First-principles data

HSE06-D3(BJ)//r²SCAN+rVV10 with a ωB97M-V cluster correction predicts that the etch step (*Si)(*SiH)2SiH + H2O(g) + H2O(g) → (*Si)(*SiH)2Si(OH) + H2(g) + H2O(g) (H2O replacing H, with a second H2O as the proton's relay) on Si(110) surface with each topmost Si atom bonded to one H atom (cell area 1.25 nm²) (remark: not checked against measurements) has a co-adsorption energy of the two reactant molecules (negative if bound) of -0.49 eV, an energy of reaction for infinitely separated reactants and products of -0.55 eV, a reaction energy before product desorption (relative to isolated reactants) of -0.85 eV and a total desorption energy of the two gaseous products of 0.30 eV.
r²SCAN+rVV10 gives the etch step (*O)3Si(NH2) + HF(g) + NH3(g) → (*O)2SiF(NH2) + *OH + NH3(g) (HF breaking the Si-O back bond, with NH3 as the proton's relay) on α-cristobalite SiO2(101) with 4.9 NH2 per nm² (1.63 nm² cell) (remark: not checked against measurements; the surface is metastable, as it has a lower form) a co-adsorption energy of the two reactant molecules (negative if bound) of -1.37 eV, an energy of reaction for infinitely separated reactants and products of -0.01 eV, an overall reaction energy at the best site identified (reactants and products both separated) of -0.58 eV and a reaction energy before product desorption (relative to isolated reactants) of -0.46 eV.